Simulation summary

| crystal | system | method | remark | result |
|---|---|---|---|---|
| non-symmetric 38° GB on (-1 0 -2)_1/(-3 0 -1)_2 in TiSi₂ (Strukturbericht C54) | a-axis shortest, c-axis longest | DFT (r2SCAN) | not checked against measurements | grain boundary energy 1.33 J/m² |
| asymmetric 43.2° grain boundary (5 -8 4)/(-10 -2 1) (Σ35) in bcc Mo | - | DFT (PBEsol) | not checked against measurements | grain boundary energy 1.98 J/m² |
| the Σ15 (5-12)[11-2] symmetric tilt grain boundary in bcc W | - | RPBE | the same calculation in r2SCAN missed its lab check | grain boundary energy 2.504 J/m² |
| the asymmetric 45.0° grain boundary (4 -4 1)/(-1 -14 10) (Σ99) in fcc Rh | - | RPBE | not checked against measurements | grain boundary energy 1.5 J/m² |
| Σ9 (110) twist grain boundary in fcc Ir | - | DFT (r2SCAN) | this method missed its lab check | grain boundary energy 2.028 J/m²; excess volume per area 0.38 Å |
| the Σ3 (55-1)/(117)[1-10] asymmetric tilt grain boundary in fcc Al | - | DFT (PBEsol) | the same calculation in r2SCAN missed its lab check | grain boundary energy 0.333 J/m² |
| (320)[001] Σ13 symmetric tilt GB in CsCl-structured RuAl | - | DFT (PBEsol) | not checked against measurements; may depend on the cell's size | grain boundary energy 1.536 J/m² |
| asymmetric 64° grain boundary (-2 1 -15)/(6 -3 5) in D022 Al3Ti | - | RPBE | not checked against measurements | grain boundary energy 1.07 J/m² |
| asymmetric 54.0° grain boundary (-2 -11 8)/(-4 -1 2) (Σ63) in CsCl-type NiAl | - | DFT (PBEsol) | not checked against measurements; may depend on the cell's size | grain boundary energy 1.1 J/m² |
| bcc Ta Σ33(441)[1-10] STGB | - | DFT (PBEsol) | the same calculation in r2SCAN missed its lab check; may depend on the cell's size | grain boundary energy 1.331 J/m² |
| (11-25) twin in TaN (WC prototype) | - | DFT (r2SCAN) | not checked against measurements | grain boundary energy 3.011 J/m²; excess volume per area 0.39 Å |
| Σ11 (110) twist grain boundary in fcc Cu | - | DFT (r2SCAN) | this method missed its lab check | grain boundary energy 0.944 J/m²; excess volume per area 0.31 Å |
| Σ5 (001) twist grain boundary in L12 Al3Sc | - | DFT (r2SCAN) | not checked against measurements | grain boundary energy 0.87 J/m²; excess volume per area 0.35 Å |
| Σ25 (430)[001] symmetric tilt grain boundary in diamond-cubic C | - | DFT (PBEsol) | not checked against measurements | grain boundary energy 3.624 J/m² |
| the Σ29 (520)[001] symmetric tilt grain boundary in CsCl-type IrAl | - | RPBE | not checked against measurements | grain boundary energy 1.279 J/m² |
| symmetric Σ33 [1-10] (225) tilt GB of fcc-Au | - | RPBE | the same calculation in r2SCAN missed its lab check; a lower structure may exist; may depend on the cell's size | grain boundary energy 0.222 J/m² |